{"compound": "IrCrVSi", "space_group": "#216", "system": "silicon-site indium (In_{Si}), dopant: In, 12.5%", "method": "r2SCAN meta-GGA", "DOS within ~0.4 eV of EF [states/eV per atom]": 0.472}
{"compound": "Co7Rh4Ru3", "space_group": "#156", "method": "DFT (PBEsol)", "DOS within ~0.4 eV of EF [states/eV per atom]": 1.141, "degree of spin polarisation around EF [%]": -11.73, "G_VRH [GPa]": 132.3, "Hill Young's modulus EH [GPa]": 340.8, "c11 [GPa]": 476.7, "c12 [GPa]": 176.5}
{"compound": "Si4C3Ge", "space_group": "#31", "method": "r2SCAN+SOC", "DOS within ~0.4 eV of EF [states/eV per atom]": 0.114}
{"compound": "fcc Pd", "system": "substitutional antimony impurity (Sb_{Pd}), site fraction 1/27", "method": "DFT (PBEsol)", "DOS within ~0.4 eV of EF [states/eV per atom]": 1.484}
{"compound": "NbZr3C4", "space_group": "#65", "system": "zirconium-site manganese (Mn_{Zr}) (site 1 of 2), site fraction 1/12", "method": "HSE06 hybrid DFT", "DOS within ~0.4 eV of EF [states/eV per atom]": 0.202, "degree of spin polarisation around EF [%]": 19.83, "net μ_spin per cell [Bohr magnetons]": 3.774, "maximum local spin moment [Bohr magnetons]": 3.825}
{"compound": "NbZr3Hf2N6", "space_group": "#99", "method": "vdW-DF3-opt2", "DOS within ~0.4 eV of EF [states/eV per atom]": 0.345}
{"compound": "rhombohedral perovskite NiLaO3", "system": "nickel-site germanium (Ge_{Ni}), site fraction 1/8", "method": "MS-PBEl", "DOS within ~0.4 eV of EF [states/eV per atom]": 0.243}
{"compound": "AlB2-type ZrB2", "space_group": "#191", "system": "zirconium-site niobium (Nb_{Zr}), site fraction 1/8", "method": "r2SCAN+SOC", "DOS within ~0.4 eV of EF [states/eV per atom]": 0.144}
{"compound": "Ni7Pt2Ca3", "space_group": "#166", "method": "r2SCAN meta-GGA", "DOS within ~0.4 eV of EF [states/eV per atom]": 0.804, "degree of spin polarisation around EF [%]": -39.72, "maximum local spin moment [Bohr magnetons]": 0.445}
{"compound": "BaRh4Sn6", "space_group": "I-42m", "method": "HSE06 hybrid DFT", "DOS within ~0.4 eV of EF [states/eV per atom]": 0.233}
{"compound": "Ca3Pd2In3Ge", "space_group": "P31m", "method": "r2SCAN meta-GGA", "DOS within ~0.4 eV of EF [states/eV per atom]": 0.382}
{"compound": "AlNiRh2", "space_group": "#123", "method": "mBEEF", "DOS within ~0.4 eV of EF [states/eV per atom]": 0.854}
{"compound": "Cu2Ag5", "space_group": "#166", "method": "r2SCAN+D3(BJ)", "DOS within ~0.4 eV of EF [states/eV per atom]": 0.257}
{"compound": "NbHfK2O6", "space_group": "#225", "system": "potassium-site barium (Ba_{K}), site fraction 1/8", "method": "r2SCAN meta-GGA", "DOS within ~0.4 eV of EF [states/eV per atom]": 0.428}
{"compound": "ScY4S5", "space_group": "#139", "system": "neutral sulfur vacancy (V_{S}) (next to 1 Sc and 5 Y), cell size N_atoms = 50", "method": "DFT (PBEsol)", "DOS within ~0.4 eV of EF [states/eV per atom]": 0.460}
{"compound": "Co2CuTe4", "space_group": "#141", "method": "HSE06 hybrid DFT", "DOS within ~0.4 eV of EF [states/eV per atom]": 0.246}
{"compound": "Au12Ba", "space_group": "#12", "method": "r2SCAN meta-GGA", "DOS within ~0.4 eV of EF [states/eV per atom]": 0.233}
{"compound": "Co4CaAs2", "space_group": "#136", "method": "r2SCAN meta-GGA", "DOS within ~0.4 eV of EF [states/eV per atom]": 0.702, "degree of spin polarisation around EF [%]": -44.79, "maximum local spin moment [Bohr magnetons]": 1.731}
{"compound": "ZrHfCTe", "space_group": "#164", "system": "hafnium-site tungsten (W_{Hf}), site fraction 1/8", "method": "r2SCAN+SOC", "DOS within ~0.4 eV of EF [states/eV per atom]": 0.279}
{"compound": "AlNb2TaB8", "space_group": "#191", "system": "tantalum-site tungsten (W_{Ta}), site fraction 1/4", "method": "BEEF-vdW", "DOS within ~0.4 eV of EF [states/eV per atom]": 0.266}
{"compound": "Ta3WSeTe7", "space_group": "Cm", "method": "DFT-LDA", "remark": "doubtful: the cell's symmetry or starting geometry may have kept it from a lower structure", "DOS within ~0.4 eV of EF [states/eV per atom]": 0.597}
{"compound": "Co5CuAl6", "space_group": "Cmmm", "system": "Mn substituting for Co (site 3 of 3), 10% Mn", "method": "BLYP", "DOS within ~0.4 eV of EF [states/eV per atom]": 0.548, "maximum local spin moment [Bohr magnetons]": 0.009}
{"compound": "D022 Al3Nb", "system": "aluminum-site beryllium (Be_{Al}) (site 1 of 2), dopant: Be, 3.7%", "method": "r2SCAN-L", "DOS within ~0.4 eV of EF [states/eV per atom]": 0.213}
{"compound": "Al6Ni2CoRu3", "space_group": "#139", "method": "DFT (PBEsol)", "DOS within ~0.4 eV of EF [states/eV per atom]": 0.276}
{"compound": "Al4InPt3Ca2", "space_group": "#115", "system": "neutral indium interstitial (In_{i}), cell size N_atoms = 30", "method": "TASK", "DOS within ~0.4 eV of EF [states/eV per atom]": 0.370}
{"compound": "Cu3CoTi4", "space_group": "#99", "method": "r2SCAN meta-GGA", "DOS within ~0.4 eV of EF [states/eV per atom]": 0.853}
{"compound": "Ni2PtSi3", "space_group": "#160", "system": "neutral silicon vacancy (V_{Si}) (site 1 of 3), cell size N_atoms = 24", "method": "r2SCAN meta-GGA", "DOS within ~0.4 eV of EF [states/eV per atom]": 0.390}
{"compound": "Ga5IrZr", "space_group": "#123", "system": "gallium-site germanium (Ge_{Ga}) (12-fold site), site fraction 1/20", "method": "HSE06 hybrid DFT", "DOS within ~0.4 eV of EF [states/eV per atom]": 0.316}
{"compound": "Bi3Sc9CN2", "space_group": "#164", "method": "r2SCAN meta-GGA", "DOS within ~0.4 eV of EF [states/eV per atom]": 0.775, "energy of mixing ΔE_mix (reference states: Sc3BiN and Sc3BiC, both in space group Pm-3m) [meV atom⁻¹]": -2.341}
{"compound": "TaW2VS8", "space_group": "#156", "system": "neutral sulfur vacancy (Vac_{S}) (site 2 of 8), cell size N_atoms = 36", "method": "r2SCAN+D3(BJ)", "DOS within ~0.4 eV of EF [states/eV per atom]": 0.262, "maximum local spin moment [Bohr magnetons]": 0.337}
{"compound": "W2SiGe3", "space_group": "#38", "method": "r2SCAN meta-GGA", "DOS within ~0.4 eV of EF [states/eV per atom]": 0.330}
{"compound": "Ba3Sn2BiO9", "space_group": "P-3m1", "system": "neutral Sn vacancy, 30-atom cell", "method": "HLE17", "remark": "doubtful: a missing or small moment may come from starting with too little spin, or none", "DOS within ~0.4 eV of EF [states/eV per atom]": 0.612}